Calculated properties

formula & case & functional & result \\
\hline
clean InN(10$\bar{1}$0) surface & reaction N2H4(g) → NH2* + NH2* (dissociative adsorption; NH2 goes to the N atom and NH2 to the In atom) at two bonded surface atoms (bare In and bare N), 1.61 nm² cell & r²SCAN+rVV10 & q$_B$(reacting In, TS) 1.58 e \\
clean (110) surface of InAs & reaction MeOH → OMe* + H* (dissociative adsorption), 1.57 nm² cell & r²SCAN+rVV10 & q$_B$(reacting In, TS) 1.03 e; q$_B$(reacting As, TS) -0.52 e; q$_B$(reacting O, TS) -1.14 e; q$_B$(reacting H, TS) 0.04 e \\